According to DFT-r2SCAN, a NbSn₂ contact to Ge (111) has an areal energy density of the interface of 0.82 J m⁻².